When orthorhombic InCl (indium(I) chloride) in Cmcm is calculated with r²SCAN, the lattice constant a is 4.293 Å, the lattice constant b is 12.33 Å and the lattice constant c is 4.445 Å.

When Hg on the In site in orthorhombic AlInMgO4 in Imma (1 in 4) is calculated with LDA, the net spin moment of the cell is 1 μB and the largest spin moment on one atom is 0.165 μB.

When the (001) surface of Al4SiO8 in C2/m (14.8 Å film) is calculated with RPBE, the electron affinity is 3.73 eV.

When a neutral interstitial F atom in monoclinic hafnia (24-atom cell, from the pure elements) is calculated with r²SCAN, the defect formation energy is 0.03 eV.